Simulation summary

According to ωB97M-V//r2SCAN+rVV10, the etch step (*O)SiF3 + H2O(g) → *OH + SiF3(OH)(g) (H2O breaking the last Si-O back bond; once the site has reacted with 2 HF) on a-SiO₂, surface OH number density = 4.1 per nm² (Si site, starting bonds (Å): F 1.56, F 1.57, F 1.57, O 1.60, cell 1.45 nm²) (remark: not checked against measurements; a better way to the gas may need less; one patch of a glass that a learned potential made; one site of one small amorphous model; the surface is metastable, as it has a lower form) has a product desorption energy of 0.73 eV.